First-principles data

At the DFT-PBE level, substitutional bismuth on the silicon site in monoclinic SnSiS₂Se₂ [No. 5] (+3% (001) epitaxial strain ({110} in tetragonal indexing), dopant fraction 1/5) shows a calculated widest gap near the Fermi level of 0.970 eV and a calculated gap between filled and empty levels of 0.180 eV.

According to DFT-r2SCAN, substitutional arsenic on the sulfur site in tetragonal Cd₂SSe [No. 115] (substituted fraction x = 1/8) has a calculated widest gap near the Fermi level of 0.920 eV and a calculated gap between filled and empty levels of 0.000 eV.